Simulation summary

PBEsol ΔSCF on r2SCAN+rVV10 geometries gives a surface Ti atom (bonded to 6 N; 2.3 Å below the surface's top heavy atom; one of 12 alike) of bare TiN(111), ending in Ti (remark: its lab check passed, but had no case like this) a Ti 2p3/2 binding energy shift relative to the substrate peak of -0.07 eV.